Simulation summary

Calculations on Au3GaAlSb5 [#160] with r²SCAN yield an enthalpy of formation of 0.0 eV/atom.
Calculations on InAl3P3Sb [#156] with DFT-LDA yield a G_VRH of 38.28 GPa, a Young's modulus (Voigt–Reuss–Hill average) of 97.82 GPa, an elastic stiffness coefficient c11 of 128.9 GPa, an elastic stiffness coefficient c12 of 49.35 GPa and an elastic stiffness coefficient c13 of 37.66 GPa.
With DFT-LDA, we obtain for MgSe2 [R-3m] (+3.6% biaxial strain in the (0001) plane) an average DOS within approximately ±0.2 eV of the Fermi level of 0.087 states/eV per atom, an energy relative to the unstrained structure of 16.78 meV per atom and a half-trace of the in-plane stress tensor (compression negative) of 2.877 GPa.
With GGA-PBEsol, we obtain for KRhSe2 [#164] an enthalpy of formation of -0.7 eV/atom.
With BLYP, we obtain for FeNiSi2 [#123] an average DOS within approximately ±0.2 eV of the Fermi level of 0.518 states/eV per atom, an average Fermi velocity of 3.855 10⁵ m/s, a spin polarization near E_F of -25.05 % and a max. atomic spin moment m_s of 0.965 Bohr magnetons.
Calculations on PbSc2RuO6 [#146] (-1% biaxial strain parallel to (0001)) with GGA-PBEsol yield a frequency of the lowest Γ-point optical mode (negative values denote imaginary frequencies) of 74.63 cm⁻¹.
With HSE12, we obtain for cadmium(II) oxide [#225] a theoretical band gap of 1.3 eV. In the lab, it shows an optical gap of 2.3 eV (undoped).
Calculations on Zr2MoAu [#225] (+3% biaxial strain parallel to (001)) with EAM (force field) yield an energy relative to the unstrained structure of 3.601 meV per atom and a half-trace of the in-plane stress tensor (compression negative) of 1.238 GPa.
With r²SCAN, we obtain for YTi3 [#63] an average volume per atom of 20 Å³/atom.
With HSE06+D3, we obtain for scandium triiodide [#148] (+1.5% biaxial strain parallel to (0001)) a frequency of the lowest Γ-point optical mode (negative values denote imaginary frequencies) of 39.02 cm⁻¹.
Calculations on In2BrCl [#6] with AFQMC yield a crystal binding energy relative to isolated atoms of 2.893 eV/atom.
Calculations on CsMgBeCl5 [#1] with HSE06+BSE yield an electron–hole binding energy of the lowest direct excitonic state of 1.208 eV, an energy of the lowest optically active exciton of 5.440 eV and an index of refraction n at a wavelength of 589 nm accounting for electron-hole attraction of 1.707.